Calculated properties

We ran r2SCAN+DMFT at 600 K with J = 0.55 eV and a fixed double counting on hexagonal TiMn₂GaC₂ (space group P6₃/mmc) (j: 0.55, double counting: fixed, bands: r2scan, kelvin: 600) and found that its magnetic ions' share of the states at the poorer edge of the gap by DMFT, taken as 0 if there is no gap or a wide band sets it is 0.00 %.
When Ca6AuO8 (space group I4/mmm) is calculated with r²SCAN, the energy of formation is -2.6 eV/atom.
When orthorhombic LuMnB₂ (space group Pnma) is calculated with r²SCAN, the shear modulus is 133 GPa and the Young's modulus is 299 GPa.
We ran r2SCAN+rVV10 on trigonal YNiTiS₅ (space group P3) and found that its largest atomic moment is 0.66 μB, its magnetisation is 0.00 T, its size of the spin polarisation at Fermi level is 0.00 % and its lead of parallel spins over the best other order is -20 meV per magnetic atom.
When orthorhombic SrRh₂Se₄ (space group Pnma) is calculated with r2SCAN+rVV10, the energy of formation is -1.0 eV/atom.
When trigonal NaSr₂CdSnBi (space group P3m1) is calculated with r2SCAN+rVV10, the density is 5.76 g/cm³, the energy above competing phases is 64 meV/atom and the cohesive energy is 2.78 eV/atom.
When orthorhombic AuAlWO₆ (space group Pbcm) is calculated with r²SCAN, the density is 7.28 g/cm³, the energy above competing phases is 63 meV/atom and the cohesive energy is 5.48 eV/atom.
We ran r²SCAN on monoclinic Mg₄Hf₄V₃N₁₁ (space group C2/m) and found that its energy of formation is -1.5 eV/atom.